At the RPBE on rescaled r2SCAN geometries level, the Si_Cu-O_i pair in Cu [Fm3̄m] (108-site supercell) (remark: not checked against measurements; only an order of magnitude, with no vibrational entropy) shows a log₁₀ K_eq for the pairing reaction X + Y ⇌ XY at 100 °C (dilute limit, concentrations normalized per host atom) of 11.0 and a log₁₀ K_eq for the pairing reaction X + Y ⇌ XY at 400 °C (dilute limit, concentrations normalized per host atom) of 6.5.